{"formula": "cubic B3Ba4KN6", "sg": "Im-3m", "xc": "DFT-r2SCAN", "formation energy per atom [eV atom⁻¹]": -1.15}
{"formula": "monoclinic Ag4CoS3", "sg": "Pc", "case": "ISPIN = 1", "xc": "r²SCAN+rVV10", "formation energy per atom [eV atom⁻¹]": -0.21}